Calculated properties

1. MgVO2 [R-3m]: HSE maximum atomic magnetic moment μ$_{max}$ 2.17 μ_B, spontaneous magnetization 0.00 T, ferromagnetic stabilization energy relative to the lowest competing magnetic order -271 meV per magnetic atom
2. Ba$_{2}$CdO$_{3}$ [Immm]: r2SCAN+rVV10 heat of formation -2.3 eV per atom
3. PdAu$_{4}$ [I4/m]: r²SCAN mass per unit volume 17.52 g/cm3, energy above the lowest-energy combination of other phases -1 meV per atom, cohesive energy E$_{c}$ 3.61 eV per atom, density of states at the Fermi energy 0.29 per eV per atom
4. CsAg$_{3}$Se$_{2}$ [C2/m]: r2SCAN+rVV10 heat of formation -0.5 eV per atom
5. V$_{2}$Tc$_{2}$Si [I4/mmm]: r²SCAN mean energy for a set of vacant lattice sites 2.44 eV
6. (1$\bar{1}$1) Ba$_{24}$HgHf$_{5}$O$_{36}$ surface [P$\bar{1}$]: r²SCAN (remark: may be polar) specific surface energy 0.8 J m-2
7. Ba$_{2}$PaSb$_{3}$ [C2/m]: r2SCAN+rVV10 heat of formation -1.1 eV per atom
8. BiZnO$_{3}$ [R3]: HSE heat of formation -1.1 eV per atom